When Sn$_2$SeS (space group No. 123) is calculated with r²SCAN (remark: doubtful: it includes the strain energy of another functional's geometry), the mixing enthalpy with respect to Fm$\bar{3}$m SnSe and Fm$\bar{3}$m SnS is 13.78 meV atom⁻¹.

When Al$_5$P$_2$As$_3$(1 0 0) surface (space group No. 119) (7.9 Å thick film) is calculated with GGA-PBEsol, the calculated smallest direct gap is 1.487 eV.

When a substitutional aluminum dopant (site 2 of 2) in germanium (Ge) (space group No. 96) (substitution level 1/24) is calculated with GGA-PBE, the unit-cell edge length a is 6.069 Å, the c-axis lattice parameter is 6.938 Å, the mean dopant–neighbour distance over the 4 closest atoms is 2.545 Å and the volume change per atom is -0.720 %.

We ran GGA-PBEsol on YNi$_2$Si$_2$(1 0 0) surface (space group No. 139) (7.9 Å thick film) and found that its electron work function is 4.25 eV.